Crystal, Case, Functional, Result
one Mo atom filling a single Ir vacancy 3.5 Å beneath the Si-terminated (011) facet of IrSi, axes b < a < c, rev-vdW-DF2, height of Mo above the clean surface's top atoms -3.35 Å; displacement of Mo from the lattice site 0.18 Å; distance from Mo to the nearest Si 2.51 Å; distance from Mo to the nearest Ir 2.71 Å; Bader charge of Mo 0.51 e; largest displacement of a host atom 0.21 Å
Mo in place of one Si atom in the top plane of the Si-terminated NbSi2(10-12) surface, Mo relaxes off the site, rev-vdW-DF2, height of Mo above the clean surface's top atoms 0.20 Å; displacement of Mo from the lattice site 0.91 Å; distance from Mo to the nearest Si 2.44 Å; distance from Mo to the nearest Nb 2.49 Å; Bader charge of Mo -0.16 e; largest displacement of a host atom 0.24 Å
Mo_Ni defect 1.7 Å beneath the Ni/Si-terminated (111) surface of NiSi, axes b < a < c, rev-vdW-DF2, height of Mo above the clean surface's top atoms -1.55 Å; displacement of Mo from the lattice site 0.17 Å; distance from Mo to the nearest Si 2.40 Å; distance from Mo to the nearest Ni 2.70 Å; Bader charge of Mo -0.02 e; largest displacement of a host atom 0.30 Å
Ru(0001) slab with a single Mo-for-Ru substitution at 4.2 Å depth, -, rev-vdW-DF2, height of Mo above the clean surface's top atoms -4.18 Å; displacement of Mo from the lattice site 0.01 Å; distance from Mo to the nearest Ru 2.66 Å; Bader charge of Mo 0.74 e; largest displacement of a host atom 0.03 Å
molybdenum substituting for a single nickel atom 0.7 Å beneath the nickel-terminated (100) surface of delta-Ni2Si, axes b < a < c, rev-vdW-DF2, height of Mo above the clean surface's top atoms -0.73 Å; displacement of Mo from the lattice site 0.52 Å; distance from Mo to the nearest Ni 2.39 Å; distance from Mo to the nearest Si 2.44 Å; Bader charge of Mo 0.40 e; largest displacement of a host atom 1.11 Å
one Mo atom filling a single Si vacancy 5.4 Å beneath the Sc-terminated (010) facet of ScSi, axes c < a < b, rev-vdW-DF2, height of Mo above the clean surface's top atoms -5.25 Å; displacement of Mo from the lattice site 0.14 Å; distance from Mo to the nearest Si 2.53 Å; distance from Mo to the nearest Sc 2.72 Å; Bader charge of Mo -1.33 e; largest displacement of a host atom 0.10 Å
single Mo-for-Rh substitution 0.5 Å deep in Si-terminated RhSi(011) (MnP prototype), axes b < a < c, rev-vdW-DF2, height of Mo above the clean surface's top atoms -0.24 Å; displacement of Mo from the lattice site 0.29 Å; distance from Mo to the nearest Si 2.42 Å; distance from Mo to the nearest Rh 2.87 Å; Bader charge of Mo 0.21 e; largest displacement of a host atom 0.12 Å
Mo_Al defect 4.2 Å beneath the Al/Ni-terminated (110) surface of NiAl, -, rev-vdW-DF2, height of Mo above the clean surface's top atoms -4.12 Å; displacement of Mo from the lattice site 0.05 Å; distance from Mo to the nearest Ni 2.49 Å; distance from Mo to the nearest Al 2.88 Å; Bader charge of Mo 0.37 e; largest displacement of a host atom 0.06 Å